Simulation summary

crystal, space group, method, energy of mixing from AlP and BP in the F-43m structure [meV/atom]
Al3BP4, P-43m, MACE-MPA-0 (machine-learned potential), 164.2
AlB3P4, P-43m, MACE-MPA-0 (machine-learned potential), 244.7